A surface Zr atom (bonded to 6 O; 1.4 Å below the adsorbate-free surface's top heavy atom) beside intact adsorbed acetic acid on hydroxyl-covered monoclinic ZrO$_2$($\bar{1}$11) with a bridging OH density of 4.5 × 10¹⁴ cm⁻² (θ = 0.75 nm⁻²) was studied in r2SCAN ΔSCF on r2SCAN+rVV10 geometries (remark: its lab check passed, but had no case like this; at best metastable, as a reacted form is lower; a bond of the surface opens; less sure for a transition metal in a compound), where its Zr 3d5/2 core-level shift with respect to the substrate line equals 0.29 eV, its ΔBE_initial(Zr 3d5/2) vs. substrate peak equals 0.19 eV and its final-state contribution to the Zr 3d5/2 core-level shift relative to the substrate peak equals 0.10 eV.